DFT results

## dinickel silicide in #62, Cu-on-Ni substitution (CuNi), energetically preferred site among the inequivalent ones
optB86b-vdW on r2SCAN geometries results
remark: not checked against measurements
solution energy (against bulk Cu and bulk Ni): 0.81 eV

## cubic yttria, Si–Si complex (SiY–SiY), charge +1, spin 1/2, on the Y site with 6 O at a mean 2.28 Å and the Y site with 6 O at a mean 2.28 Å, about C1 symmetry, nucleus: Si with 4 O at 1.66 to 1.69 Å, part of the defect, 3.78 Å from the atom with the most spin
DD-PBE0 on HSE06 geometries results
remark: this charge is never the stable one
net spin on the atom (in its Voronoi cell): 0.005 electrons

## gas-phase dissociation IrCp(NCMe)⁺ (rearranged) → IrCp⁺ + MeCN, NCMe: acetonitrile
ωB97M-V//ωB97X-D3(BJ) results
remark: not checked against measurements
dissociation energy at 0 K: 2.53 eV

## beta-gallium(III) oxide, Nb-on-Ga substitution (NbGa), Ga(oct) site, q = +1, 1 unpaired electron, phonon scattering by free carriers omitted, 1×10^20 cm^-3 defects, orientation-averaged
r2SCAN + T-matrix and Boltzmann transport results
remark: this method missed its lab check on dopants that give free carriers; the defect's scattering is probably a little low; leaves out scattering by the defect's spin or reorientation
lattice thermal conductivity at 300 K (free paths limited by boundaries to 20 nm): 5.73 W/(m K)
lattice thermal conductivity at 300 K (free paths limited by boundaries to 100 nm): 9.22 W/(m K)
lattice thermal conductivity at 300 K (free paths limited by boundaries to 1000 nm): 14.0 W/(m K)

## Zn in place of one Si atom 1.6 Å below the Ni/Si-terminated NiSi(010) surface, axes b < a < c
r2SCAN+rVV10 on rescaled rev-vdW-DF2 geometries results
remark: the same calculation in rev-vdW-DF2 missed its lab check on pure metals
substitution energy (Zn taken from solid Zn, Si returned to solid Si): 0.89 eV
segregation energy (from the like site 5.0 Å deep, negative if this site is favored): 0.19 eV

## elementary step Hf(CH₃O)* + H* -> Hf* + CH₃OH* on the Si-terminated HfSi(210) surface (axes b < c < a)
r2SCAN+rVV10//rev-vdW-DF2 results
remark: the same calculation in rev-vdW-DF2 missed its lab check; the saddle is only one stage's, and another may be higher; the barrier may be too low, as DFT didn't follow the whole path; DFT didn't follow the whole path
activation barrier from the separately adsorbed reactants: 2.52 eV

## the reaction HCO* → CH* + O* on Al/Co-terminated CoAl(110) precovered with 3.3 Al(CH3) per nm², 0.91 nm² cell
r2SCAN+rVV10//rev-vdW-DF2 results
remark: not checked against measurements; the energy of spin polarization is rev-vdW-DF2's; the program warned about an electronic state; the slab's lower magnetic state isn't used
reaction energy (each species adsorbed separately): -0.86 eV

## amorphous In-Ga-O with In:Ga = 1:1, O atom (bonded to 1 In and 2 Ga; 2.79 Å from the defect) at interstitial H (charge -1; as H on metal; nearest metals Ga at 1.5 Å, Ga at 2.6 Å, Ga at 2.9 Å, In at 2.9 Å and Ga at 3.0 Å)
DFT (r2SCAN) results
remark: such values missed their lab check; a learned potential made the glass; usually not the lowest form at this charge; includes a lasting rearrangement of the glass
quadrupole coupling C_Q of ¹⁷O: 5.74 MHz
field-gradient asymmetry η: 0.37

## Mg substituting for Hf near the a-HfO₂/a-SiO₂ interface, 0.2 Å from interface 2 in a-SiO₂, coordinated by 7 O
hybrid DFT (HSE06) results
remark: one site in one model; this method missed its lab check
isotropic O-17 hyperfine coupling of the atom with the most spin (charge state -1): -46.8 MHz

## monoclinic hafnia, Mg–Nb complex (MgHf–NbHf), charge -2, spin 1/2, about C1 symmetry, nucleus: Hf with 7 O at 2.05 to 2.25 Å, 3.39 Å from the atom with the most spin
PBEsol on HSE06 geometries results
remark: hardly checked against measurements for such a metal; the isotropic part lacks core polarization
isotropic ¹⁷⁷Hf hyperfine coupling a: 3.93 MHz
axial ¹⁷⁷Hf hyperfine coupling b (A∥ = a + 2b): 0.71 MHz

## indium antimonide, Gd-on-In substitution (GdIn)
DD-RSH-CAM results
remark: this method missed its lab check
only stable charge: 0.00 e

## wurtzite AlN co-doped with 25% Mg and 25% Hf on the cation sublattice, with the dopants forming complete columns along the c axis, monodomain state, Al₂₄Mg₁₂Hf₁₂N₄₈ cell at its equilibrium lattice parameters
r2SCAN+rVV10 results
remark: not checked against measurements
elastic constant C11: 292 GPa
elastic constant C12: 148 GPa
elastic constant C13: 122 GPa
elastic constant C33: 200 GPa
elastic constant C44: 107 GPa